{"formula": "Hg3OCl4", "sg": "P213", "case": "at 300 K", "xc": "r2SCAN", "median heat-carrier MFP [nm]": 12, "median group velocity of heat-carrying phonons [km s⁻¹]": 1.1, "median relaxation time of heat-carrying phonons [ps]": 12}
{"formula": "Y2GeO5", "sg": "No. 15", "xc": "r2SCAN", "pressure derivative of the highest mode frequency [cm-1/GPa]": 6.2, "Grueneisen coefficient of the highest-lying vibrational mode": 0.60, "K_0 [GPa]": 79}
{"formula": "hexagonal WSi2", "sg": "P6222", "case": "at 600 K", "xc": "r2SCAN", "third-order anharmonic force in classically sampled thermal configurations as a percent of the harmonic force": 16, "100 × τ_4ph⁻¹/τ_total⁻¹ for heat-carrying modes": 4, "percentage contribution of tunneling to thermal conductivity": 5}
{"formula": "GaAl4P5", "sg": "No. 44", "xc": "r2SCAN", "remark": "signs depend on the cell's orientation", "ionic Pockels tensor component r13^ion [pm/V]": 0.45, "ionic Pockels tensor component r51^ion [pm/V]": 0.50, "ionic Pockels tensor component r42^ion [pm/V]": -0.49, "ionic Pockels tensor component r23^ion [pm/V]": -0.49, "ionic Pockels tensor component r33^ion [pm/V]": -0.01}